a (101)-oriented CuNb₂ surface in I4/mcm (13.3-Å-thick slab) was studied in DFT (PBEsol), where its WF equals 4.24 eV. A (100)-oriented film of P₃Tc₂ (ca. 10 Å thick) was studied in SCAN+rVV10, where its WF equals 5.18 eV.